First-principles data

At the PET-OMat-S (machine-learned potential) level, Sn substituting for Zr (next to 3 S and 3 Se) in a sheet of Zr₂TiS₃Se₃ (1 in 6) shows a substitutional energy of 3.76 eV.
According to DFT (r2SCAN), P substituting for Se (site 1 of 2) in Pb₃SSe₂ [P1̄] (1 in 8) (remark: doubtful) has a substitutional energy of 1.84 eV.
According to hybrid DFT (HSE06), Se substituting for Cl in K4HClBr2 [P2/m] (1 in 4) has a substitutional energy of 3.19 eV.
At the DFT (PBEsol) level, I substituting for Te (site 3 of 4) in Cd₅ZnS₂Te₄ [P1] (1 in 8) shows a substitutional energy of 0.50 eV.
According to DFT (r2SCAN), Cl substituting for O (site 3 of 3) in KLaTi2O6 [P4/mmm] (1 in 24) has a substitutional energy of 3.47 eV.
According to r2SCAN+SOC, Cu substituting for Zn (8-fold site) in BaMg₆Zn₄ [P6̄m2] (1 in 12) (remark: doubtful: it includes the strain energy of another functional's geometry) has a substitutional energy of 0.34 eV.
According to hybrid DFT (HSE06), La substituting for Ba in Ba3Pt4Sn4 [I-42m] (1 in 9) (remark: doubtful: it includes the strain energy of another functional's geometry) has a substitutional energy of -0.53 eV.
According to DFT-LDA, Au substituting for Pt in V₆PtIn [Pm3̄] (1 in 4) (remark: doubtful: it includes the strain energy of another functional's geometry) has a substitutional energy of 1.47 eV.